DFT results

| crystal | system | method | remark | IR intensity per cell from the dynamic dipole normal to the surface [km/mol] |
|---|---|---|---|---|
| Q³ α-cristobalite SiO₂(101) surface (4.9 SiOH nm⁻²) | band of the wag of CH2 bonded to C and O (the higher in wavenumber of 2 such; one mode per cell) at the reacting site after the step O-HfCl3* + glycol → O-HfCl2(OCH2CH2OH)* + HCl (earlier: HfCl4 binds at O-H and loses Cl as HCl), cell area 1.6 nm² | rev-vdW-DF2 | not checked against measurements; the product may have lower forms | 0.9 |